Crystal & Symmetry & System & Theory & Remark & Result & expt. \\
\hline
SRO (SrRuO$_3$) & I4/mcm & ε_[110] = +1%, uniaxial & LDA & - & DOS within ~0.2 eV of E$_F$ 0.692 states/eV per atom; DOS spin polarization near E$_F$ -14.99 %; highest spin moment of any atom 0.958 μB & unstrained SrRuO3 (perovskite, Pnma): ordered moment = 1.4 μB (for Ru, neutron diffraction) \\
In$_4$GaAlN$_6$ & P3m1 & uniaxial strain ∥ [11-20]: +2%, transverse dimensions constant & LDA & doubtful: the gap is so narrow that the bands may be inverted & hole effective mass (harmonic mean over directions) 0.143 m_e & - \\